Calculated properties

bimolecular gas-phase exchange MoOCl4 + Al(C2H5)3 → MoO(C2H5)Cl3 + Al(C2H5)2Cl | ωB97X-D3(BJ) | d(Mo–C) of the new bond in the first product: 2.16 Å | Mayer bond order of the new Mo-C bond in the first product: 1.00 | Hirshfeld atomic charge of molybdenum in product 1: 0.80 e | Al–Cl internuclear separation for the new bond in the second-listed product: 2.11 Å | MBO of the newly formed Al–Cl bond in product 2: 1.14 | Hirshfeld charge of the aluminum atom in the second product: 0.56 e
vapor-phase oxidative addition (OA) step Ir(CH2CHCH2)(CO)2 + Si2H6 → Ir(CH2CHCH2)(SiH3)2(CO)2 | ωB97X-D3(BJ) | distance between the formerly bonded Si atoms in the product: 3.02 Å | MBO of the cleaved Si–Si bond in the product: 0.20 | Ir-Si distance (shorter new bond in the product): 2.39 Å | Ir-Si Mayer bond order (shorter new bond in the product): 0.72 | Ir-Si distance (longer new bond in the product): 2.41 Å | Ir-Si Mayer bond order (longer new bond in the product): 0.73
sinoite (disilicon dinitride oxide), Va_O-B_Si complex, net charge +1 e | DFT-r2SCAN (remark: the vacancy's electrons may be shared out unevenly) | Bader atomic charge at a single Si site (distance to defect centre: 4.0 Å): 3.13 e | Bader atomic charge at a single Si site (distance to defect centre: 4.1 Å): 3.13 e | Bader atomic charge at a single Si site (distance to defect centre: 4.7 Å): 3.13 e | Bader atomic charge at a single Si site (distance to defect centre: 4.8 Å): 3.13 e
Ge(GeH3)F2-H oxidation at the Ge-H bond (Ge cluster model, oxidant: HO2⁻, solvent: water), explicit solvation by 3 extra waters, 1 molar etchant, oxidation in more than one elementary step | PBE0-D3(BJ)/SMD//B3LYP-D4 (remark: this method missed its lab check) | G(reactant complex) − G(separated reactants) at 25 °C: 25.7 kJ/mol | free energy ΔG of the reaction intermediate referenced to infinitely separated reactants (adduct, 25 °C): -22.9 kJ/mol | Gibbs free energy of TS2 (H–O formation, Ge–H and O–O cleavage, H transfer) relative to the separated reactants at 25 °C: 70.2 kJ/mol | G_rel of the product complex (25 °C, reference: infinitely separated reactants): -419.0 kJ/mol
the gas-phase reaction SnCl4 + H2O → SnCl3(OH) + HCl | transition-state theory on ωB97M-V//PBE0-D3(BJ) (remark: not checked against measurements; the barrier from the reactants' complex may be much higher) | log10 of the pseudo-first-order rate constant in s⁻¹ at 100 Pa of co-reactant and 200 °C: -3.6 | log10 of the pseudo-first-order rate constant in s⁻¹ at 100 Pa of co-reactant and 300 °C: -2.4 | log10 of the pseudo-first-order rate constant in s⁻¹ at 100 Pa of co-reactant and 400 °C: -1.5
rhombohedral Sr2Au6Ga3 [#167], structure optimized with r2SCAN | DFT-PBEsol | specific Sharvin conductance, (0001) plane: 0.286 ×10¹⁵ S/m² | specific Sharvin conductance, (10-10) plane: 0.311 ×10¹⁵ S/m² | specific Sharvin conductance, (11-20) plane: 0.312 ×10¹⁵ S/m² | specific Sharvin conductance, (10-11) plane: 0.315 ×10¹⁵ S/m²
amorphous mixed oxide of indium, gallium and zinc in the atomic proportions 5:1:6, O atom (bonded to 2 In, 1 Ga and 1 Zn; to 1 In, 1 Ga and 1 Zn without the defect; 2.73 Å from the defect) at an O vacancy holding one H (charge -1; as H on metal; the missing O was bonded to 1 In, 1 Ga and 2 Zn; nearest metals Zn at 2.0 Å, In at 2.1 Å, Zn at 2.3 Å, Ga at 2.4 Å and Zn at 2.9 Å) | LAK on r2SCAN geometries (remark: such values missed their lab check; a learned potential made the glass; it may ionize in a larger cell; metals trap two of the electrons, and in HSE06 such forms are almost never as stable as charge +1) | ¹⁷O quadrupole coupling C_Q (eQV_zz/h): 3.58 MHz
amorphous HfO2 with 6.7×10¹⁴ OH/cm², reaction MeSH → SMe* + H* (by S-H scission; MeSH = methanethiol), lateral cell area 1.19 nm², under 10 Pa of gas | transition-state theory on rev-vdW-DF2//r2SCAN+rVV10 (remark: this method missed its lab check on sticking probabilities; one patch of a glass that a learned potential made; other bonds change too; with estimated vibrations) | log10 of the first-order rate constant for reaction of the adsorbed species, in s⁻¹, at 250 °C: 9.5